compound, symmetry, case, method, remark, result
C2H6 adsorbed on the Cu(111) surface, -, -, optB88-vdW//rev-vdW-DF2, the same calculation in rev-vdW-DF2 missed its lab check, chemisorption or physisorption energy (negative if bound) -0.27 eV; formation energy relative to CH4(g) and H2(g) 0.45 eV
HBr adsorbed on Si-terminated ZrSi2(021) (axes c < a < b), -, -, detailed balance with unit sticking on optB88-vdW//rev-vdW-DF2, "the same calculation in rev-vdW-DF2 missed its lab check on binding energies; some starts fell apart, so it may be short-lived", common logarithm of the desorption rate coefficient k_des in s⁻¹ at 200 °C 11.5; common logarithm of the desorption rate coefficient k_des in s⁻¹ at 300 °C 12.0; common logarithm of the desorption rate coefficient k_des in s⁻¹ at 400 °C 12.4
(111)-oriented bixbyite-phase Y2O3 with HF adsorbed on its previously bare surface at an areal density of 1.5 nm⁻², -, 1.94 nm² surface cell, HSE06//r2SCAN+rVV10, -, VBM of the upper half of the slab vs. vacuum -6.32 eV; local LUMO energy in the slab's upper half (vacuum level as zero) -1.24 eV
amorphous HfO2 film surface with an areal OH density of 6.7/nm², -, "reaction O-H* + Hf(NMe2)4 → O-Hf(NMe2)3* + HNMe2 (Hf(NMe2)4 = tetrakis(dimethylamido)hafnium) at a full inhibitor layer of methanethiol (bound by MeSH + OH* → CH3S* + H2O; 3.3 per nm²), less one molecule per cell,, surface cell area 1.19 nm², p = 10 Pa", transition-state theory on optB88-vdW//r2SCAN+rVV10, not checked against measurements; one patch of a glass that a learned potential made; with estimated vibrations, "log10 of the net rate per site in s⁻¹ at 150 °C, for this reaction in the absence of competing ones 4.1; log10 of the net rate per site in s⁻¹ at 250 °C, for this reaction in the absence of competing ones 4.1; log10 of the net rate per site in s⁻¹ at 350 °C, for this reaction in the absence of competing ones 4.0"
reaction Ni(CO)4* → Ni(CO)3* + CO* on Ni/Si-terminated NiSi(111) precovered with 2.6 H per nm², -, surface cell area 1.16 nm², harmonic transition-state theory on RPBE//rev-vdW-DF2, "an adsorbed state may be short-lived; only an estimate, as no saddle converged; may be too fast, as any rise to the separated fragments isn't counted; the reactant is unbound in this method, so this means little", log10 kf(200 °C) in s⁻¹ 12.0; log10 kf(300 °C) in s⁻¹ 12.1; log10 kf(400 °C) in s⁻¹ 12.1
two-atom system of uncharged Ti and Pb in free space, -, "lowest electronic state found, unrestricted calculation", scalar-relativistic r2SCAN, -, net number of unpaired electrons at 0.7 Å 2; net number of unpaired electrons at 0.8 Å 2; net number of unpaired electrons at 0.9 Å 2; net number of unpaired electrons at 1 Å 2; net number of unpaired electrons at 1.1 Å 2; net number of unpaired electrons at 1.2 Å 2
otherwise hydrogen-terminated Si(110) surface, -, "reaction I* + H* → HI(g) (recombinative desorption) at two bonded surface atoms (Si-I and Si-H), 1.25 nm² surface cell", r2SCAN+rVV10, not checked against measurements; other bonds change too, "reaction energy with products at infinite separation 3.16 eV; ΔE_rxn (adsorbed products, before desorption) 2.62 eV; product desorption energy 0.54 eV"
"oxygen vacancy in amorphous mixed In–Zn oxide, metal ratio In:Zn = 5:1", -, "174-atom cell, configuration 5", HISS + transition-state theory with r2SCAN prefactors, a learned potential made the glass; not checked against measurements; corrected for the glass's own relaxation, "Ea of defect diffusion in charge state +2, 100–400 °C 1.28 eV; log D0 (base 10, D0 in cm²/s) from the Arrhenius relation D = D0 exp(-Ea/kT), q = +2, 100 to 400 °C 0.2"
amorphous InGaZnO4, -, "In atom (bonded to 5 O; 3.92 Å from the defect) at interstitial H (charge +1; as a hydroxyl; nearest metals Zn at 2.2 Å, In at 2.5 Å, In at 2.6 Å, Ga at 2.6 Å and In at 2.7 Å)", HSE06 on r2SCAN geometries, "such values missed their lab check, which had only other elements; a learned potential made the glass", quadrupole coupling constant C_Q of ¹¹⁵In 250 MHz
amorphous Zr2Si, -, "melt-quenched, atoms at rest", r2SCAN + Kubo-Greenwood on PBEsol geometries, this method missed its lab check on glasses; a learned potential made the glass, residual electrical resistivity 192 μΩ cm
cubic nickel monoaluminide, Pm-3m, "free-standing 0.47 nm diameter [110] nanowire, 6 atoms per unit cell, composition Al3Ni3", RPBE on rescaled r2SCAN geometries, this method missed its lab check on elements' work functions, work function 3.99 eV
Pca2_1 ZrO2 (001) slab in vacuum (6 cation layers), -, "polar axis c, with 1 × (3 O replaced by 2 N) on each face per 27 Å² cell, faces named by its polarization as cut", r2SCAN+rVV10, "not checked against measurements; the film left that phase as it relaxed, and what it became depends on the search", "average net cation charge from Bader analysis in cation layer 1, counted from the face with positive bound charge 2.49 e; average net cation charge from Bader analysis in cation layer 2, counted from the face with positive bound charge 2.53 e; average net cation charge from Bader analysis in cation layer 3, counted from the face with positive bound charge 2.67 e; average net cation charge from Bader analysis in cation layer 4, counted from the face with positive bound charge 2.63 e; average net cation charge from Bader analysis in cation layer 5, counted from the face with positive bound charge 2.55 e; average net cation charge from Bader analysis in cation layer 6, counted from the face with positive bound charge 2.53 e"
interfacial S in the Cu(111)/Si3N4(0001) coincidence interface (beta polymorph of Si3N4), -, "solute replacing the most open Cu atom, one per 0.50 nm², 9:1 surface-cell coincidence, 0° rotation, strain on Si3N4 -0.3% and -0.3%", r²SCAN, "not checked against measurements; an idealized interface, with no sites tried inside the Si3N4", "solute segregation energy, referenced to a substitutional site in bulk Cu (negative values favour segregation) -0.86 eV"
p-OSG (SiCOH) with 2 CH3 per 3 Si (cell composition Si27C18O45H54), -, "one triplet O2 molecule, static, min.-energy site, 1 cell, d(center–nearest atom) = 2.6 Å in pristine glass, min. contact d(O···H) = 2.58 Å", r2SCAN+rVV10, the glass is a bond-switching model; the search can miss sites where the gas takes an electron or reacts, "highest harmonic vibrational wavenumber of the guest in the rigid glass 1630 cm^-1; harmonic vibrational frequency of the guest's 2nd highest mode with the glass atoms frozen 90 cm^-1; guest harm. vib. freq. (3rd highest, glass fixed) 70 cm^-1; 4th largest harmonic wavenumber of the guest species with the host immobilized 50 cm^-1; 5th largest harmonic wavenumber of the guest species with the host immobilized 50 cm^-1"
otherwise H-covered AlN(0001), -, "reaction GaCH3(g) + NH2* → NH(GaH(CH3))* (insertion in a surface bond) at a surface Al atom, H on three top atoms in four, a neighbouring Al bears H, 1.00 nm² cell", r2SCAN+rVV10, an electron probably moves on adsorption; the surface has already gained unpaired spins; the surface rearranged as it relaxed, ΔE_ZPE of the intrinsic activation barrier (adsorbed state → TS) -0.18 eV; ZPE correction to the adsorption energy of the unreacted adsorbed state 0.11 eV
"aqueous conversion of [CeF3(H2O)3] (distorted octahedral, doublet) to [CeF3(H2O)2] (trigonal bipyramidal, doublet)", -, H₂O(l) used to balance the equation, LC-ωPBE-D3(BJ)/SMD//B3LYP-D4 with no outer waters, not checked against measurements, standard free energy change ΔG° at 25 °C -5.1 kJ/mol
two-atom system of uncharged Na and Ni in free space, -, lowest-energy electronic solution found, scalar-relativistic r2SCAN, -, ε_HOMO(R = 0.15 Å) -2.00 eV; ε_HOMO(R = 0.2 Å) -2.34 eV; ε_HOMO(R = 0.25 Å) -2.35 eV; ε_HOMO(R = 0.3 Å) -5.61 eV; ε_HOMO(R = 0.35 Å) -5.21 eV; ε_HOMO(R = 0.4 Å) -4.79 eV
N on O's site in a stack of amorphous HfO2 and amorphous SiO2 between TiN(001) electrodes with 1.7 more O per nm², -, "10.5 Å from the electrode's outer plane at interface 1 (with the amorphous HfO2) and 1.7 Å from the boundary between the oxides, in the amorphous HfO2, at a site bonded to 3 Hf, 8.6×10¹³ per cm²", HSE06, one site in one model; includes a wider rearrangement of the stack; not checked against measurements, E_f at the electrode's EF (N2 and O2 molecule references) 2.41 eV
"Ge(111), with one H on each top Ge atom, after replacing 4.8 H per nm² by I", -, "reaction H(surface) + HI(g) → I(surface) + H2(g), 1.25 nm² cell", (RPA+rSE)@PBEsol//r2SCAN+rVV10, r2SCAN+rVV10 missed its lab check on metals, ΔEr averaged over coverage from 0 to this value -1.02 eV
gas-phase dissociative electron attachment e⁻ + Hdmap → CH3CH(CH2)OH⁻ + NMe2, -, parent molecule: 1-dimethylamino-2-propanol, CCSD(T)//ωB97X-D3(BJ), not checked against measurements, thermochemical onset at 0 K 2.84 eV
Si dangling bond (backed by three O) with added O near the interface of SiO2 on the polar faces of 4H-SiC, -, "depth 4.6 Å from interface 1 into amorphous SiO2, 4H-SiC Si face (0001)", HSE06, "one site in one model; the site was built around H, so may be tight; a lower structure may be missing; the passivant also bonds to other atoms; not checked against measurements", "binding energy with respect to atomic O (positive = exothermic binding), q = -1 → -1 7.55 eV; energy gain on capture of a neutral O atom from vacuum (Fermi level at the centre of the 4H-SiC gap, positive if exothermic) 5.52 eV; O binding energy relative to the gas-phase atom (positive when bound, electron chemical potential at the 4H-SiC CBM) 7.55 eV"
SiF3I adsorbed on Si-terminated tetragonal MoSi2(112), -, -, detailed balance with unit sticking on optB88-vdW//rev-vdW-DF2, the same calculation in rev-vdW-DF2 missed its lab check on binding energies, common logarithm of the desorption rate coefficient k_des in s⁻¹ at 200 °C 11.9; common logarithm of the desorption rate coefficient k_des in s⁻¹ at 300 °C 12.5; common logarithm of the desorption rate coefficient k_des in s⁻¹ at 400 °C 12.9
"P42/nmc-phase Hf0.5Zr0.5O2 whose cation sites are 3.12% Mg and whose O sites are 1.56% vacant, the vacancies compensating the dopant", -, "0% biaxial strain relative to the polar phase's (001) plane, lowest-energy orientation for this phase, one Zr16Hf15MgO63 SQS cell", r²SCAN, "the same calculation in r2SCAN+rVV10 missed its lab check; the cell is held, and may deform if free; linear only in small fields", "orientationally averaged static dielectric constant, clamped cell 82.1; ε⊥ at constant strain (4-fold axis in-plane) 140.5; smallest principal component of the clamped static dielectric tensor 18.8; middle principal static relative permittivity at fixed strain 85.1; highest principal static k value at fixed strain 142.5"
two-atom system of uncharged F and Ta in free space, -, "lowest potential curve found, separated-atom asymptote set to zero", scalar-relativistic CCSD(T), not checked against measurements, interaction energy at a separation of 0.2 Å 10257.9 eV; interaction energy at a separation of 0.25 Å 6282.7 eV; interaction energy at a separation of 0.3 Å 4062.6 eV; interaction energy at a separation of 0.35 Å 2694.7 eV; interaction energy at a separation of 0.4 Å 1848.4 eV; interaction energy at a separation of 0.45 Å 1309.5 eV
hexagonal boron nitride, -, "carbon at the nitrogen position (C_N), at the measured lattice, charge 0, spin 1/2, about D3h symmetry, nucleus: B with 3 N at 1.44 to 1.45 Å, 3.85 Å from the atom with the most spin, mean of 6 alike", PBEsol on HSE06 geometries, -, isotropic ¹¹B hyperfine coupling constant -1.46 MHz; ¹¹B anisotropic hyperfine constant b (A∥ = a + 2b) 0.35 MHz; ¹¹B quadrupolar coupling constant CQ 3.48 MHz; Voronoi spin population of the atom 0.001 electrons
a-In–Ga–Zn–O with cation ratio In:Ga:Zn = 1:1:2, -, "In atom (neighbours O at 2.06, 2.12, 2.13, 2.13 and 2.27 Å; nearest metal Zn at 2.90 Å), undefected host, quenched structure no. 2", HSE06 ΔSCF on r2SCAN geometries, not checked against measurements; a learned potential made the glass, In 3d core-level shift (CLS) from the mean In binding energy in the pristine film -0.22 eV
gaseous SiFI3, -, name: fluorotriiodosilane, ωB97M-V//ωB97X-D3(BJ), not checked against measurements, vertical electron affinity 0.42 eV; electron affinity (adiabatic) 1.62 eV; E(neutral) − E(anion) at the anion's equilibrium geometry 2.70 eV
the aqueous equilibrium [Ti(OH)4(H2O)2] + H4SiO4 ⇌ [Ti(H3SiO4)(OH)3(H2O)2] + H2O, -, "ligand, in any protonation state: silicate", ωB97M-V/SMD//B3LYP-D4 with 12 explicit outer waters plus a DLPNO-CCSD(T) correction found without them, "not checked against measurements, and ωB97M-V/SMD's mean absolute error on binding constants is 1.8 log units", log10(Keq) at T = 25 °C 3.3
monoclinic gallium oxide, -, "gallium vacancy neighboring beryllium at the gallium position (V_Ga–Be_Ga), lowest-energy state along the hop path", PBEsol, the pair may not be bound; a rival form or path lies close; not checked against measurements, "lowest principal value of the defect elastic dipole, q = -4, Fermi energy at the valence-band maximum (expansion positive) -5.5 eV; elastic dipole tensor, middle principal component, q = -4, EF at VBM, positive if the defect expands the lattice -2.8 eV; P_max(q = -4, EF = E_VBM), largest eigenvalue of the elastic dipole tensor (positive = expansion) 1.0 eV"
"AlN in the flat-layer P6_3/mmc-type hexagonal structure (planarity imposed), 16.7% of cation sites occupied by B", -, "Al40B8N48 SQS supercell, one configuration, coherent with wurtzite (0001) at +3% biaxial strain", r²SCAN, not checked against measurements, unit-cell dimension a 3.112 Å; lattice parameter c 4.565 Å
amorphous indium gallium oxide with an atomic In:Ga ratio of 1:5, -, "O atom (neighbours Ga at 1.85 Å (which has 4 O), Ga at 1.85 Å (4 O), In at 2.13 Å (4 O); 2.86 Å from the defect) at an O vacancy (charge +1; the missing O was bonded to 1 In and 2 Ga; nearest metals Ga at 1.8 Å, In at 2.0 Å, Ga at 2.5 Å, Ga at 3.4 Å and Ga at 3.5 Å)", LAK on r2SCAN geometries, not checked against measurements; a learned potential made the glass, oxygen-17 isotropic hyperfine coupling (HFC) -85.0 MHz; smallest-magnitude ¹⁷O A-tensor principal component -74.0 MHz; intermediate-magnitude principal value of the ¹⁷O hyperfine tensor -75.0 MHz; principal value of A(¹⁷O) with the largest magnitude -107 MHz
NH2 adsorbed on bare α-MoO3(010), -, "coverage 0.77 per nm², intact", HSE06-D3//r2SCAN+rVV10, not checked against measurements, "E_slab+ads − E_slab − E_ads,free -1.05 eV"